DFT results

Within DFT-r2SCAN, MgPt3Sn5 (C2/c) is found to have a Bader volume averaged over Mg sites of 6.4 Å³, a Bader volume averaged over Pt sites of 27.0 Å³ and a Bader volume averaged over Sn sites of 21.8 Å³. Within r2SCAN+U, CaFe2SnO6 (R3) is found to have an average volume per atom of 11.5 Å3/atom. Fr3BiO4 (P-1) was studied in r2SCAN+rVV10, where its Bader volume averaged over Fr sites equals 38.2 Å³, its Bader volume averaged over Bi sites equals 15.5 Å³ and its Bader volume averaged over O sites equals 17.3 Å³. CaAg2Au4 (I4/mmm) was studied in DFT-r2SCAN (remark: metallic, and in good metals electrons carry most of the heat), where its electronic thermal conductivity LσT at 300 K (Wiedemann–Franz) equals 69 W m-1 K-1, its K/μ equals 4.09, its longitudinal wave speed c_L equals 3.27 km/s, its transverse sound velocity equals 1.40 km/s, its average sound velocity equals 1.59 km/s, its Debye characteristic temperature equals 175 K and its theoretical minimum κ_L equals 0.47 W m-1 K-1.